First-principles data

1. Au6MgZn5 [C2/m, monoclinic], neutral zinc vacancy (site 1 of 3), relative to the pure elements, supercell of 24 atoms: DFT-HSE06 (remark: doubtful: it includes the strain energy of another functional's geometry) formation energy E_f 0.7 eV
2. MgMnO2 [C2/m, monoclinic], neutral magnesium vacancy, cell size N_atoms = 32: SOGGA11 calculated energy separation between the highest filled and lowest empty states 0.050 eV
3. NbPt6Ni2, (100) film, about 11 Å thick (on the ordered crystal's own axes): DFT-HSE06 density of electronic states g(E) within roughly 0.2 eV on either side of the Fermi level 0.516 states/eV per atom
4. CeH2O6P2 [P-3m1, trigonal], 2D sheet, 1 ML: DFT-PBEsol E_vac − E_CBM 5.0 eV
5. ordered In0.625Ga0.375Te0.5Se0.5 [Cm, monoclinic], neutral indium vacancy (site 5 of 5), cell size N_atoms = 48: HSE06+D3(BJ) (remark: doubtful) M_tot per cell 1 μB
6. ordered W0.25Mo0.75S0.25Se1.75 [P3m1, trigonal], neutral interstitial selenium, relative to the pure elements, supercell of 36 atoms: r²SCAN+rVV10 formation energy E_f 2.1 eV
7. K3NiO2 [P41212, tetragonal], neutral nickel vacancy, cell size N_atoms = 24: DFT-HSE06 (remark: doubtful: the run may have ended in a false, metastable or unconverged electronic or spin state) calculated maximum gap around the Fermi energy 1.431 eV, calculated energy separation between the highest filled and lowest empty states 0.000 eV, largest local magnetic moment (spin contribution) 1.203 μB
8. Ba4In6Sr [P-6m2, hexagonal]: DFT-r2SCAN lattice constant a 6.350 Å, cell parameter along the c axis 11.38 Å
9. AtFPb, 2D sheet: HSE03 E_vac − E_CBM 4.1 eV
10. VCo4Ga3 [I4/mmm], (100) surface, 6.0 Å film: DFT-r2SCAN (remark: doubtful) WF 4.8 eV
11. Al6Ge5 [R-3c, rhombohedral], substitutional cadmium impurity at the germanium site (6-fold site), substituted fraction x = 1/20: DFT-HSE06 (remark: doubtful: it includes the strain energy of another functional's geometry) ΔE_sub 1.6 eV
12. IrTe3Y4 [Cmmm, orthorhombic], neutral yttrium vacancy (next to 1 Ir and 5 Te), cell size N_atoms = 32: optB88-vdW density of electronic states g(E) within roughly 0.4 eV on either side of the Fermi level 0.580 states/eV per atom
13. CuRh5Ti4 [P4/mmm, tetragonal], neutral rhodium vacancy (site 1 of 3), relative to the pure elements, supercell of 40 atoms: BEEF-vdW (remark: doubtful: it includes the strain energy of another functional's geometry) formation energy E_f 2.0 eV
14. AlN [F-43m], Au substituting for Al, 1 in 16: MACE-MPA-0 (machine-learned potential) ΔE_sub 6.8 eV
15. ordered Mg0.25Zn0.75S0.5Te0.5 [Pm, monoclinic]: DFT (LDA) enthalpy of formation -0.7 eV atom⁻¹
16. Co3Cu3Ni [Imm2, orthorhombic]: DFT-PBEsol density of electronic states g(E) within roughly 0.2 eV on either side of the Fermi level 0.836 states/eV per atom, spin polarization around the Fermi energy -57.99 %, polycrystalline shear modulus in the Voigt-Reuss-Hill approximation 88.03 GPa, modulus of elasticity (Hill average) 230.8 GPa, largest local magnetic moment (spin contribution) 1.688 μB, Poisson's ratio (Hill) 0.311